DFT results

Co2Pt2Ni3 [I4/mmm]; PBEsol (remark: without LO-TO splitting); top optical phonon: 263 cm⁻¹